Simulation summary

Si2CN4 (Aea2, #41), Cl incorporated on the N sublattice, on the 8b site with 1 C neighbours at a mean 1.21 Å, with chemical potentials relative to the elements of -1.2 eV for Cl and 0 eV for N | r2SCAN with HSE06 band edges (remark: the host itself is unstable; the chemical potentials are unsure; not converged with the cell's size; not checked against measurements) | formation energy in the +2 charge state with the Fermi level at the valence band maximum 1.45 eV | formation energy in the +1 charge state with the Fermi level at the valence band maximum 2.22 eV | formation energy in the 0 charge state with the Fermi level at the valence band maximum 2.37 eV | formation energy with the Fermi level at midgap 2.37 eV
zinc-blende AlP (F-43m, #216), W incorporated on the Al sublattice, under the most favourable growth conditions for the dopant, Δμ_W = -0.43 eV and Δμ_Al = -1.08 eV relative to the elemental phases | r2SCAN with HSE06 band edges (remark: the defect may not keep this charge in a larger cell; an unsure finite-size correction; not checked against measurements) | formation energy in the +3 charge state with the Fermi level at the valence band maximum 1.56 eV
monoclinic Ga2O3, Se incorporated on the O sublattice, Wyckoff position 4i, 3-fold coordinated by Ga at 1.91 Å on average, chemical potentials chosen to minimize the formation energy, μ_Se = 0 eV and μ_O = -2.31 eV referenced to the elements | r2SCAN with HSE06 band edges (remark: not checked against measurements) | formation energy in the +2 charge state with the Fermi level at the valence band maximum -1.14 eV | formation energy in the +1 charge state with the Fermi level at the valence band maximum 0.57 eV | formation energy in the 0 charge state with the Fermi level at the valence band maximum 2.12 eV | formation energy with the Fermi level at midgap 2.12 eV
ordered Hf0.5Zr0.5O2 (P21, #4), Cu incorporated on the Zr sublattice, ordered alloy, chemical potentials referenced to the elemental phases | HSE06 (remark: a hybrid suits this metal reservoir poorly; not checked against measurements) | formation energy in the -3 charge state with the Fermi level at the valence band maximum 18.76 eV
alpha-CaF2, As incorporated on the F sublattice, under the most favourable growth conditions for the dopant, Δμ_As = -0.06 eV and Δμ_F = -5.12 eV relative to the elemental phases | r2SCAN with HSE06 band edges (remark: an unsure finite-size correction; not checked against measurements) | formation energy in the +4 charge state with the Fermi level at the valence band maximum -11.64 eV | formation energy in the +3 charge state with the Fermi level at the valence band maximum -8.35 eV
rutile MgF2 (P42/mnm, #136), B incorporated on the Mg sublattice, under the most favourable growth conditions for the dopant, Δμ_B = 0 eV and Δμ_Mg = -3.29 eV relative to the elemental phases | r2SCAN with HSE06 band edges (remark: not checked against measurements) | formation energy in the +1 charge state with the Fermi level at the valence band maximum -2.74 eV | formation energy in the 0 charge state with the Fermi level at the valence band maximum 4.55 eV | formation energy in the -1 charge state with the Fermi level at the valence band maximum 12.73 eV | formation energy with the Fermi level at midgap 1.99 eV
wurtzite AlN (P63mc), Li on Al's site, in the growth that favours it most, with chemical potentials relative to the elements of -0.56 eV for Li and -2.23 eV for Al | r2SCAN with HSE06 band edges (remark: an unsure finite-size correction; not checked against measurements) | formation energy in the +4 charge state with the Fermi level at the valence band maximum 4.13 eV
wurtzite CdSe (P63mc, #186), F in an interstitial position, at the chemical-potential limit giving the lowest formation energy, Δμ(F) = -3.08 eV (elemental reference) | r2SCAN+rVV10 with HSE06 band edges (remark: a lower state may be missing; not checked against measurements) | formation energy in the +1 charge state with the Fermi level at the valence band maximum 1.46 eV | formation energy in the -1 charge state with the Fermi level at the valence band maximum 1.65 eV | formation energy with the Fermi level at midgap 0.86 eV
2H-MoS2 (P63/mmc), Ce on Mo's site, in the growth that favours it most, with chemical potentials relative to the elements of -6.04 eV for Ce and -2.77 eV for Mo | r2SCAN+rVV10 with HSE06 band edges (remark: a lower state may be missing; the defect may not keep this charge in a larger cell; not checked against measurements) | formation energy in the +1 charge state with the Fermi level at the valence band maximum 4.84 eV
ordered Sc0.125Al0.875N (Cm, #8), C in an interstitial position, atomically ordered alloy, growth limit most favourable to defect formation, carbon chemical potential of 0 eV measured from the element | r2SCAN with HSE06 band edges (remark: a lower state may be missing; an unsure finite-size correction; not checked against measurements) | formation energy in the +4 charge state with the Fermi level at the valence band maximum -2.09 eV | formation energy in the +3 charge state with the Fermi level at the valence band maximum -1.06 eV | formation energy in the -4 charge state with the Fermi level at the valence band maximum 24.35 eV
zinc-blende Ge0.5Si0.5 (F-43m, #216), Ce incorporated on the Ge sublattice, chemical potentials referenced to the elemental phases | HSE06 (remark: not converged with the cell's size; a hybrid suits this metal reservoir poorly; not checked against measurements) | formation energy in the +1 charge state with the Fermi level at the valence band maximum 1.19 eV
anatase TiO2 (I41/amd), Nb on Ti's site, in the growth that favours it most, with chemical potentials relative to the elements of -1.16 eV for Nb and -2.78 eV for Ti | r2SCAN with HSE06 band edges + a hydrogenic model with r2SCAN's band mass (remark: not checked against measurements) | formation energy in the 0 charge state with the Fermi level at the valence band maximum -0.02 eV
rhombohedral YOF, N in an interstitial position, chemical potentials referenced to the elemental phases | HSE06 (remark: a lower state may be missing; the guest may have taken a host atom's site; not checked against measurements) | formation energy in the -3 charge state with the Fermi level at the valence band maximum 15.96 eV
polar orthorhombic ZrO2, Ni incorporated on the Zr sublattice, chemical potentials referenced to the elemental phases | HSE06 (remark: a hybrid suits this metal reservoir poorly; not checked against measurements) | formation energy in the -4 charge state with the Fermi level at the valence band maximum 23.55 eV
MgO (Fm-3m), Pd on Mg's site, with the pure elements as reservoirs | HSE06 (remark: a hybrid suits this metal reservoir poorly; not checked against measurements) | formation energy in the -2 charge state with the Fermi level at the valence band maximum 15.88 eV
diamond (C), Pd in an interstitial position, chemical potentials referenced to the elemental phases | HSE06 (remark: a lower state may be missing; a hybrid suits this metal reservoir poorly; not checked against measurements) | formation energy in the +2 charge state with the Fermi level at the valence band maximum 19.79 eV